Within r2SCAN+rVV10, the band of the O-H stretch of weakly hydrogen-bonded OH bonded to Si (the lower in wavenumber of 2 such; one mode per cell) at the reacting site before the step O-H* + Hf(NEtMe)4 → O-Hf(NEtMe)3* + HNEtMe on α-cristobalite SiO₂(101) surface with 4.9 single silanol groups per nm² (computational cell 1.6 nm² in area) (remark: not checked against measurements) is found to have an infrared band strength per cell for out-of-plane polarisation of 18 km/mol.